Simulation summary

| formula | case | functional | N(E) within ~0.2 eV of E_F [states/eV per atom] | ⟨v_F⟩ [10⁵ m/s] | energy difference ΔE with respect to the unstrained lattice [meV/atom] | τ_shear [GPa] |
|---|---|---|---|---|---|---|
| WC-type molybdenum mononitride | strained +1.2% in shear between [11-20] and [0001] | GGA-PBEsol | 0.533 | 6.365 | 0.515 | 1.446 |